[rev-vdW-DF2] reaction CH3* + O* → CH2* + OH* on the Ru(0001) surface (remark: this method missed its lab check): activation barrier from the separately adsorbed reactants = 1.50 eV
[optB88-vdW//rev-vdW-DF2] reaction CH3N(CH2)CH2* + O* → CH3N(CH)CH2* + OH* on the Mo(110) surface (remark: the same calculation in rev-vdW-DF2 missed its lab check): activation barrier from the separately adsorbed reactants = 1.40 eV